First-principles data

| Formula | System | Method | Remark | log10 of the site-normalized net reaction rate in s⁻¹ at 150 °C, with competing channels neglected | log10 of the site-normalized net reaction rate in s⁻¹ at 250 °C, with competing channels neglected | log10 of the site-normalized net reaction rate in s⁻¹ at 350 °C, with competing channels neglected |
|---|---|---|---|---|---|---|
| amorphous SiO₂ surface bearing 4.1 OH groups per nm² | reaction [C5H13O2Si]* + Mo(PhEt)2 → [C5H13O2Si]Mo(PhEt)* + PhEt (Mo(PhEt)2 = bis(ethylbenzene)molybdenum) at a full inhibitor layer of trimethoxy(propyl)silane (bound by Si(nPr)(OMe)3 + H* → SiC5H13O2* + CH4O; 2.8 per nm²), less one molecule per cell,, 1.45 nm² cell, gas at 10 Pa | transition-state theory on HSE06-D3(BJ)//r²SCAN+rVV10 | not checked against measurements; from a constrained structure, not a true saddle; one patch of a glass that a learned potential made; the constraint may raise the top; the slab has a lower form; with estimated vibrations | -26.6 | -21.9 | -18.7 |